Calculated properties

clean Si(111)(2×2), adatom–rest-atom model, C atom (in C3H9Si; bonded to 3 H and Si; one of 3 alike) of reacted SiMe3Cl (split into C3H9Si (on Si) and Cl (on Si)), coverage 0.65 × 10¹⁴ cm⁻² by PBEsol ΔSCF on r²SCAN+rVV10 geometries (remark: its lab check passed, but had no case like this; the real surface's full reconstruction is left out; other products may be lower) → core-level C 1s binding energy (from the vacuum level of the adsorbate-free surface, calibrated to one measured line) 288.66 eV
(101)-oriented α-cristobalite SiO2 with a single-silanol surface concentration of 4.9 × 10¹⁴ cm⁻², C atom (in C4H13N2O3Si; bonded to 3 H and N; one of 4 alike) of the adsorbed product of the step O-SiH(NMe2)2* + O3 → O-Si(NMe2)2(OOOH)* (earlier: SiH(NMe2)3 binds at O-H and loses NMe2 as HNMe2), coverage 0.61 × 10¹⁴ cm⁻² by HSE06 ΔSCF on r²SCAN+rVV10 geometries (remark: its lab check passed, but had no case like this; the product may have lower forms) → core-level C 1s binding energy (from the vacuum level of the adsorbate-free surface, calibrated to one measured line) 291.20 eV
clean C54-TiSi2(001) slab, C atom (in C6O5W; bonded to O and W; C-O 1.15 Å, C-W 2.00 Å; one of 2 alike) of reacted W(CO)6 (split into C6O5W (on Si and Ti) and O (on Si and Ti)), coverage 0.64 × 10¹⁴ cm⁻² by r²SCAN ΔSCF on r²SCAN+rVV10 geometries (remark: its lab check passed, but had no case like this; the thin slab distorts; the surface is metastable, as it has a lower form; other products may be lower; a charge-transfer final state, so the main line may lie higher) → core-level C 1s binding energy (from the Fermi level, calibrated to one measured line) 286.21 eV
monoclinic HfO2(-111) hydroxylated to 2.3 bridged and 2.3 terminal OH groups/nm², C atom (bonded to 3 H and Hf) of intact adsorbed HfCp2Me2, coverage 0.76 × 10¹⁴ cm⁻² by r²SCAN ΔSCF on r²SCAN+rVV10 geometries (remark: its lab check passed, but had no case like this) → core-level C 1s binding energy (from the vacuum level of the adsorbate-free surface, calibrated to one measured line) 288.30 eV
ZrO2(-111) (monoclinic, hydroxylated, bridging OH at 4.5 nm⁻²), C atom (bonded to H, N and C, and to Zr of the surface) of intact adsorbed pyrrole, coverage 0.75 × 10¹⁴ cm⁻² by HSE06 ΔSCF on r²SCAN+rVV10 geometries (remark: its lab check passed, but had no case like this) → core-level C 1s binding energy (from the vacuum level of the adsorbate-free surface, calibrated to one measured line) 289.82 eV
clean 4H-SiC (11-20), surface C atom (bonded to 3 Si, and to Si of the adsorbate; 0.1 Å above the adsorbate-free surface's top heavy atom) beside reacted SiCl4 (split into Cl3Si (on C and Si) and Cl (on Si)), coverage 0.93 × 10¹⁴ cm⁻² by HSE06 ΔSCF on r²SCAN+rVV10 geometries (remark: its lab check passed, but had no case like this; other products may be lower) → core-level C 1s binding energy (from the vacuum level of the adsorbate-free surface, calibrated to one measured line) 289.13 eV, core-level C 1s binding-energy shift (relative to the substrate's own line) 1.23 eV
clean NiAl(110) surface, C atom (bonded to 2 H, N and C) of intact adsorbed EtNH2, coverage 1.08 × 10¹⁴ cm⁻² by PBEsol ΔSCF on r²SCAN+rVV10 geometries (remark: its lab check passed, but had no case like this; the hole is probably overscreened in this small cell) → core-level C 1s binding energy (from the Fermi level, calibrated to one measured line) 286.26 eV
bare Mo(110), C atom (bonded to 3 H and C; one of 6 alike) of intact adsorbed W(NtBu)2(NMe2)2, coverage 0.65 per nm² by RPBE ΔSCF on r²SCAN+rVV10 geometries (remark: its lab check passed, but had no case like this; partly dissociated, with a bond stretched by over 18%; at best metastable, as a reacted form is lower) → core-level C 1s binding energy (from the Fermi level, calibrated to one measured line) 284.46 eV
hydroxylated (0001) slab of hexagonal La2O3 (OH coverage: 10.0 nm⁻²), C atom (bonded to 3 H and C; one of 2 alike) of intact adsorbed acetylacetone (enol), coverage 0.83 × 10¹⁴ cm⁻² by PBEsol ΔSCF on r²SCAN+rVV10 geometries (remark: its lab check passed, but had no case like this; one of several forms of this termination; the surface is metastable, as it has a lower form; at best metastable, as a reacted form is lower; a bond of the surface opens; a little less sure, as it converged slowly) → core-level C 1s binding energy (from the vacuum level of the adsorbate-free surface, calibrated to one measured line) 288.62 eV
hydroxylated α-Al2O3(0001), with 15.3 bridging OH per nm², C atom (in a molecule with no bond to the surface; bonded to O and 2 C; one of 6 alike) of intact adsorbed Ir(acac)3, coverage 0.73 per nm² by PBEsol ΔSCF on r²SCAN+rVV10 geometries (remark: its lab check passed, but had no case like this) → core-level C 1s binding energy (from the vacuum level of the adsorbate-free surface, calibrated to one measured line) 290.96 eV
OH-terminated bixbyite In2O3(111) with a bridging OH density of 3.4 nm⁻², C atom (in C2H3O2; bonded to 3 H and C) of the adsorbed product of the step OH* + AcOH → OAc* + H2O, coverage 0.56 × 10¹⁴ cm⁻² by PBEsol ΔSCF on r²SCAN+rVV10 geometries (remark: the product may have lower forms) → core-level C 1s binding energy (from the vacuum level of the adsorbate-free surface, calibrated to one measured line) 289.82 eV
bare (100)-oriented germanium surface with asymmetric dimers in a primitive (2×2) pattern, C atom (in C8H13Pt; bonded to 3 C and Pt) of reacted Pt(MeCp)Me3 (split into C8H13Pt (on Ge) and CH3 (on Ge)), coverage 0.78 × 10¹⁴ cm⁻² by HSE06 ΔSCF on r²SCAN+rVV10 geometries (remark: its lab check passed, but had no case like this; other products may be lower) → core-level C 1s binding energy (from the vacuum level of the adsorbate-free surface, calibrated to one measured line) 289.89 eV
am-InGaZnO4 with a surface OH concentration of 6.9 per nm², C atom (in C7H11NZr; bonded to H, 2 C and Zr; one of 5 alike) of the adsorbed product of the step O-H* + O-Zr(C5H5)(NMe2)2* → (O)2Zr(C5H5)(NMe2)* + HNMe2 (earlier: ZrCp(NMe2)3 binds at O-H and loses NMe2 as HNMe2), coverage 0.86 × 10¹⁴ cm⁻² by r²SCAN ΔSCF on r²SCAN+rVV10 geometries (remark: its lab check passed, but had no case like this; one small patch, and a learned potential made the glass; the surface is metastable, as it has a lower form; the product may have lower forms) → core-level C 1s binding energy (from the vacuum level of the adsorbate-free surface, calibrated to one measured line) 289.93 eV
Ir(111)-(2×2) with 0.25 ML of O in fcc sites, C atom (bonded to H and C, and to O of the surface) of intact adsorbed C2H2, coverage 0.98 × 10¹⁴ cm⁻² by PBEsol ΔSCF on r²SCAN+rVV10 geometries (remark: a bond of the surface opens) → core-level C 1s binding energy (from the Fermi level, calibrated to one measured line) 285.09 eV
bare Ta(110), C atom (bonded to 3 H and N; one of 2 alike) of intact adsorbed SiMe3(NMe2), coverage 0.81 per nm² by PBEsol ΔSCF on r²SCAN+rVV10 geometries (remark: its lab check passed, but had no case like this) → core-level C 1s binding energy (from the Fermi level, calibrated to one measured line) 285.76 eV
pristine Cu(111), C atom (in C11H10Co2O5; bonded to O and Co) of the adsorbed product of the step CCTBA → CO* + C11H10Co2O5* (CCTBA dissociates at its Co-C bond), coverage 1.14 × 10¹⁴ cm⁻² by RPBE ΔSCF on r²SCAN+rVV10 geometries (remark: its lab check passed, but had no case like this; the product may have lower forms) → core-level C 1s binding energy (from the Fermi level, calibrated to one measured line) 286.36 eV